formula; symmetry; method; volume [Å³ per atom]
CoZnNa2O4; Pc; r²SCAN; 13.4